1. zinc-blende MnSe in #216: DFT-LDA magnetic moment per atom 2.44 μB per atom